First-principles data

Q: What does r2SCAN+SOC give for Mg4Ag3In in P4/mmm?
A: The density of states N(E) averaged over approximately E_F ± 0.4 eV is 0.254 states/eV per atom.

Q: What does PBEsol give for the (10-10) surface of BaPdAg2Ga4 in R-3m (6.3 Å film)?
A: The density of states N(E) averaged over approximately E_F ± 0.2 eV is 0.416 states/eV per atom.

Task: estimate the WC result for Sc15RuN16 in Im-3m.
Answer: density of states N(E) averaged over approximately E_F ± 0.4 eV 0.243 states/eV per atom

Task: estimate the PET-MAD-S 1.6 (machine-learned potential) result for Ag4Zn5Al in P4/mmm.
Answer: mean atomic volume 15.5 Å^3/atom

Q: What does MACE-MPA-0 (machine-learned potential) give for a neutral Rh monovacancy in Ti2IrRhCo2Al2 in P-4m2 (32-atom cell, chemical potentials of the pure elements)?
A: The E_f is 2.16 eV.

Q: What does WC give for the (1 1 0) surface of TaPt in P4/mmm (slab thickness = 17.8 Å) (remark: doubtful: it includes the strain energy of another functional's geometry)?
A: The surface energy per unit area is 2.84 J/m2.

Q: What does PBEsol give for the (1 0 0) surface of ScPtPdZn in I-4m2 (slab thickness = 4.1 Å)?
A: The work function is 3.88 eV.

Q: What does PBEsol give for Ta4Ru3RhGa2Al2 in Imm2 (remark: doubtful: it relaxed to a cell whose proportions differ from the given one's by over 8%)?
A: The E_f is -0.42 eV per atom.

Q: What does HSE06 give for a neutral Tl monovacancy in Li2ThTl2S4 in C2/m (36-atom host supercell)?
A: The calculated largest eigenvalue gap in the neighborhood of the Fermi level is 2.663 eV and the calculated energy gap between occupied and unoccupied states is 0.000 eV.

Task: estimate the r2SCAN result for Co5Pt6Ni in Immm (remark: doubtful: it includes the strain energy of another functional's geometry).
Answer: E_f -0.14 eV per atom

Task: estimate the HSE06 result for K3AgAu2As2 in C2/m.
Answer: E_f -0.51 eV per atom

Q: What does r2SCAN+SOC give for CaRuIrSi2 in I-4m2?
A: The density of states N(E) averaged over approximately E_F ± 0.4 eV is 0.403 states/eV per atom.

Q: What does r2SCAN+rVV10 give for NbW3S5Te3 in P3m1?
A: The density of states N(E) averaged over approximately E_F ± 0.4 eV is 0.266 states/eV per atom.

Task: estimate the r2SCAN result for AlSc2GaN4 in P2/m.
Answer: unit-cell parameter a 5.253 angstrom, lattice constant b 3.079 angstrom, unit-cell edge length c 5.337 angstrom, density 4.963 g/cm^3, mean nearest-neighbor separation 2.131 angstrom and average distance from Ga to its 6 nearest neighbors 2.139 angstrom

Q: What does BEEF-vdW give for the (1 0 0) surface of Ti5WZn2 in I4/mmm (slab thickness = 6.8 Å) (remark: doubtful: it includes the strain energy of another functional's geometry)?
A: The surface energy per unit area is 1.97 J/m2.

Q: What does SevenNet-0 (machine-learned potential) give for fergusonite YNbO4 in C2/c?
A: The E_f is -3.13 eV per atom.

Q: What does PBEsol+D3(BJ) give for the (010) surface of Ga2BiSbO8 in Cmmm (10.0 Å film)?
A: The VBM depth below vacuum is 7.52 eV.

Q: What does r2SCAN give for Fe replacing Si in HfPtSi in Pnma (1 out of 8)?
A: The unit-cell parameter a is 6.556 angstrom, the lattice constant b is 3.896 angstrom, the unit-cell edge length c is 7.543 angstrom, the average bond length at the dopant site (9 nearest neighbors) is 2.649 angstrom and the atomic volume change ΔΩ/Ω_0 is 0.354 %.

Task: estimate the LDA result for Ba replacing Ca in CaTi2O4 in Cmcm (x_Ba = 16.7%).
Answer: density of states N(E) averaged over approximately E_F ± 0.4 eV 0.429 states/eV per atom

Q: What does r2SCAN give for the (10-10) surface of Ca2Mg6Y in P6/mmm (slab thickness = 7.9 Å)?
A: The work function is 3.40 eV.

Q: What does PBEsol give for Mg3RhCu2 in P-3m1?
A: The density of states N(E) averaged over approximately E_F ± 0.4 eV is 0.410 states/eV per atom.

Task: estimate the HSE06 result for InAlGa2SbAs3 in Pmm2.
Answer: average distance from Ga to its 4 nearest neighbors 2.523 angstrom

Q: What does r2SCAN give for a (110) film of MgNi2Ga (about 8 Å thick, with Al for the outermost Ga)?
A: The work function is 4.34 eV.

Task: estimate the SOGGA result for BaVNiAsP in C2221 (remark: doubtful: it includes the strain energy of another functional's geometry).
Answer: E_f -0.82 eV per atom

Task: estimate the HISS+SOC result for the (0 1 0) surface of La2NiAgZn in P21/m (slab thickness = 9.0 Å).
Answer: density of states N(E) averaged over approximately E_F ± 0.2 eV 0.579 states/eV per atom

Q: What does PBEsol give for a neutral Al-on-Mg antisite in a sheet of Mg2Al2S2Se3 (36-atom cell, from the pure elements)?
A: The E_f is 1.73 eV.

Q: What does r2SCAN give for LaAgGa2Al in I-4m2?
A: The mean atomic volume is 20.4 Å^3/atom.

Task: estimate the r2SCAN result for the (11-20) surface of CaY2Te3 in P-3m1 (slab thickness = 4.4 Å).
Answer: surface energy per unit area 0.66 J/m2

Q: What does r2SCAN+SOC give for Ni substituting for Au in Y5Ru2Au in Fmmm (1 in 4)?
A: The density of states N(E) averaged over approximately E_F ± 0.4 eV is 0.753 states/eV per atom.

Task: estimate the PBEsol result for a neutral F monovacancy in Li2TiF6 in P-31m (27-atom host supercell).
Answer: calculated largest eigenvalue gap in the neighborhood of the Fermi level 4.892 eV and calculated energy gap between occupied and unoccupied states 0.000 eV

Task: estimate the r2SCAN result for the (110) surface of WMnFeAl in F-43m (8.2 Å film) (remark: doubtful).
Answer: surface energy per unit area 2.54 J/m2

Task: estimate the HSE03 result for a neutral Pt vacancy (next to 2 Ni and 10 Pt) in Pt7Ni5 in P2/m (24-atom cell).
Answer: density of states N(E) averaged over approximately E_F ± 0.4 eV 0.466 states/eV per atom, near-E_F spin polarization -24.36 %, total spin moment per cell 14.66 μB and maximum atom-resolved spin moment 1.377 μB